Calculated properties

crystal	symmetry	case	theory	remark	result
BN	F-43m	B on N's site, net spin 1 μB at charge -1 and 0 μB at charge -2	DD-r²SCAN	-	(−/2−) thermodynamic transition level above the valence band edge 4.28 eV; (−/2−) thermodynamic transition level below the conduction band edge 2.40 eV
HfF4 (-111) surface	-	reaction Hf* + F* + Si(CH3)3(OCH3)(g) → Hf(OCH3)* + SiF(CH3)3(g) at a top Hf atom (originally bonded to 6 F), lateral cell area of 1.78 nm²	HSE06-D3(BJ)//r²SCAN+rVV10	not checked against measurements	ΔE of ligand uptake -0.52 eV
tetragonal (P42/nmc) ZrO2 with Y on 3.12% of the cation sites and Cl on 1.56% of the anion sites	-	stress-free, one quasi-random Zr31YO63Cl cell	r²SCAN+rVV10	-	crystal volume per cation-sublattice site 34.36 Å³
α-cristobalite SiO2(101) surface with 4.9 single silanol groups/nm²	-	reaction O-H* + GeCl4 + NH3 → O-GeCl3* + NH3·HCl (first ligand exchange), periodic cell with a 1.63 nm² cross section	r²SCAN+rVV10	not checked against measurements	co-adsorption energy of both molecules before reaction, negative if bound -1.25 eV; E(adsorbed products before desorption) − E(separated reactants) -1.76 eV
O migration (inward) at ScSi(010) (Sc termination)	-	cell axes with c < a < b, adsorbed O at 5.2 nm⁻² (3/cell), least-bound atom only, rest left on the surface, inward from its best surface site to its best site in the top 2.15 Å	RPBE + harmonic transition-state theory on rescaled rev-vdW-DF2 geometries and vibrations	not checked against measurements	base-10 logarithm of the rate constant in s⁻¹ at 200 °C 0.1; base-10 logarithm of the rate constant in s⁻¹ at 300 °C 2.4; base-10 logarithm of the rate constant in s⁻¹ at 400 °C 3.9
substitutional W on a Si site at the C54 TiSi2(001)/bilayer graphene coincidence interface	-	1 solute/0.59 nm², 1:4 surface cells, twisted by 0.1°, graphene strained by -2.8% and -3.4% in plane, shortest axis a and longest c	rev-vdW-DF2	the same calculation in r2SCAN missed its lab check; an idealized interface, with no sites tried inside the graphene; may depend strongly on the coverage; the fracture surfaces are metastable	ΔW_sep per solute atom (Rice-Wang), solute on the TiSi2 fracture surface, negative for embrittlement -0.18 eV
Cu	Fm-3m, No. 225	Co_Cu–Co_Cu defect pair, 108 sites, pair separation 4.38 Å, site-to-site distance 4.37 Å, 2 host atoms adjacent to both, ferromagnetic (parallel) spins	r²SCAN	a lower filling of the d orbitals may be missing	local magnetic moment on Co 1.88 Bohr magnetons
MgZnO2	No. 26	B incorporated on the Zn sublattice, an ordered alloy, in the growth that favours it most, with chemical potentials relative to the elements of -2.01 eV for B and 0 eV for Zn	r²SCAN with HSE06 band edges	the host itself is unstable; the chemical potentials are unsure; not checked against measurements	E_form at the VBM (q = +1) -1.55 eV; ΔH_f (E_F = E_VBM + E_g/2) 0.38 eV